Nb₃B₂ [P4/mbm, No. 127], Zn replacing Nb (Zn_Nb) (12-fold site), sublattice concentration 1/18 / r2SCAN+SOC (remark: doubtful: it includes the strain energy of another functional's geometry) / energy of substitution 1.03 eV
HfTiInN [P-3m1, No. 164], Nb replacing Ti (Nb_Ti), sublattice concentration 1/8 / HSE / energy of substitution 0.73 eV
Be₂ZnTe₃ [Cc, No. 9], Ag replacing Zn (Ag_Zn), sublattice concentration 1/6 / r2SCAN+SOC (remark: doubtful: it includes the strain energy of another functional's geometry) / energy of substitution 1.51 eV
beta-WB [Cmcm, No. 63], Re replacing W (Re_W), sublattice concentration 1/14 / GGA-PBEsol / energy of substitution 0.60 eV
L12 TiRh₃, Sb replacing Rh (Sb_Rh), sublattice concentration 1/24 / r2SCAN+SOC / energy of substitution -0.74 eV
La₂ScRh₄Si₃ [C222, No. 21], Cu replacing Rh (Cu_Rh) (site 2 of 3), sublattice concentration 1/12 / r2SCAN+SOC (remark: doubtful: it includes the strain energy of another functional's geometry) / energy of substitution 1.83 eV
chalcopyrite AgGaTe₂, W replacing Ag (W_Ag), sublattice concentration 1/8 / r²SCAN / energy of substitution 4.16 eV
A15 Mo₃Ir, La replacing Mo (La_Mo), sublattice concentration 1/24 / GGA-PBEsol / energy of substitution 2.80 eV
Au [Im-3m], Sb substituting for Au, 1 in 32 / GGA-PBEsol / energy of substitution 0.33 eV
monoclinic InTaO₄, C replacing O (C_O) (next to 1 In and 2 Ta), sublattice concentration 1/16 / MACE-MPA-0 (machine-learned potential) / energy of substitution 7.36 eV
CaAu₆Si₂ [P4/mmm, No. 123], Pt replacing Au (Pt_Au) (14-fold site), sublattice concentration 1/24 / HSE / energy of substitution -0.35 eV
InAl₅ [P4/mmm, No. 123], Si replacing Al (Si_Al) (site 1 of 3), sublattice concentration 1/20 / SevenNet-0 (machine-learned potential) / energy of substitution 0.37 eV
Sn4GeSe10 [P-3m1], V substituting for Sn (site 2 of 2), 1 in 12 / r²SCAN (remark: doubtful: it includes the strain energy of another functional's geometry) / energy of substitution -0.62 eV
CuCr2Te4 [I41/amd], Fe substituting for Cu, 1 in 4 / GGA-PBEsol / energy of substitution 1.09 eV
Ba₂YB₂O₆Cl [P2₁/m, No. 11], Lu replacing Y (Lu_Y), sublattice concentration 1/4 / r2SCAN+D3(BJ) (remark: doubtful: it includes the strain energy of another functional's geometry) / energy of substitution 0.17 eV
InB₄P₅ [Imm2, No. 44], Al replacing In (Al_In), sublattice concentration 1/5 / r2SCAN+SOC (remark: doubtful: it includes the strain energy of another functional's geometry) / energy of substitution -1.55 eV
RbBr₂Cl [P-1, No. 2], I replacing Br (I_Br) (4-fold site), sublattice concentration 1/12 / GGA-PBEsol / energy of substitution -0.13 eV
Zr₄NbNi₅Sn₅ [R3m, No. 160], Al replacing Sn (Al_Sn) (site 5 of 5), sublattice concentration 1/15 / rev-vdW-DF2 (remark: doubtful: it includes the strain energy of another functional's geometry) / energy of substitution -0.14 eV
InGaAl₂Sb₄ [P-42m, No. 111], Sn replacing In (Sn_In), sublattice concentration 1/6 / HSE (remark: doubtful) / energy of substitution 0.33 eV
ZrAu [P4/nmm, No. 129], In replacing Au (In_Au), sublattice concentration 1/16 / r²SCAN / energy of substitution 0.81 eV
HfZrSn₂Se₈ [P3m1, No. 156], P replacing Se (P_Se) (site 7 of 8), sublattice concentration 1/32 / r²SCAN (remark: doubtful: it includes the strain energy of another functional's geometry) / energy of substitution 2.31 eV
InGa₅Sb₆ [P2, No. 3], Si replacing Sb (Si_Sb) (next to 3 Ga and 1 In), sublattice concentration 1/12 / PET-OMat-S (machine-learned potential) / energy of substitution 0.59 eV
BiAlF₆ [R-3, No. 148], Hf replacing Bi (Hf_Bi), sublattice concentration 1/4 / r²SCAN / energy of substitution -3.64 eV
Li₂PtH₆ [Fm-3m, No. 225], Fe replacing Pt (Fe_Pt), sublattice concentration 1/8 / r²SCAN / energy of substitution 3.78 eV
C15 ZrMo₂ [Fd-3m, No. 227], Sc replacing Zr (Sc_Zr), sublattice concentration 1/8 / MACE-MPA-0 (machine-learned potential) / energy of substitution 0.33 eV
In₇PAs₆ [P1, No. 1], Sb replacing As (Sb_As) (site 2 of 6), sublattice concentration 1/12 / LAK (remark: doubtful: it includes the strain energy of another functional's geometry) / energy of substitution 0.45 eV
Na₂CdGeSe₄ [I-4, No. 82], Sb replacing Ge (Sb_Ge), sublattice concentration 1/4 / HSE / energy of substitution 1.30 eV
ScV₄Al₈ [I4/mmm, No. 139], Ga replacing Al (Ga_Al) (10-fold site), sublattice concentration 1/16 / LDA (remark: doubtful: it includes the strain energy of another functional's geometry) / energy of substitution -0.08 eV
La₂Pt₃InGa₄ [C222, No. 21], Sn replacing Ga (Sn_Ga) (site 1 of 3), sublattice concentration 1/12 / r²SCAN / energy of substitution 0.29 eV
SrPdSb [I4₁md, No. 109], Ca replacing Sr (Ca_Sr), sublattice concentration 1/10 / r²SCAN / energy of substitution 0.25 eV
TaRhP [Pnma, No. 62], As replacing P (As_P), sublattice concentration 1/8 / GGA-PBEsol / energy of substitution 1.11 eV
cubic KTaO₃, Ga replacing Ta (Ga_Ta), sublattice concentration 1/8 / LAK (remark: doubtful: it includes the strain energy of another functional's geometry) / energy of substitution 8.77 eV